Simulation summary

- rhombohedral NiSn(BO<sub>3</sub>)<sub>2</sub> (space group R-3, no. 148): r2SCAN+U K<sub>0</sub> 176 GPa